Calculated properties

Compound & Symmetry & Functional & Theoretical band gap E_g [eV] & experiment \\
\hline
BeS & F-43m & hybrid DFT (HSE06) & 4.08 & band gap 5.5 eV \\
BN & F4̄3m, no. 216 & hybrid DFT (HSE06) & 5.79 & band gap 6.0 eV (cubic (zincblende), indirect) \\
BeO & P63mc & dielectric-dependent hybrid r2SCAN & 11.76 & BeO (wurtzite, P63mc): band gap 10.59 eV \\
KCl & Fm3̄m, no. 225 & dielectric-dependent hybrid r2SCAN & 9.00 & band gap 8.4 eV (direct) \\